Computed values

- gallium nitride (GaN), Fe_Ga–As_N pair, charge -1, spin 2, about C1 symmetry, nucleus: Ga with 4 N at 1.90 to 1.96 Å, 3.27 Å from the atom with the most spin: hybrid DFT (HSE06) (remark: the isotropic part lacks core polarization) isotropic ⁶⁹Ga hyperfine coupling a 8.85 MHz, axial ⁶⁹Ga hyperfine coupling b (A∥ = a + 2b) 0.68 MHz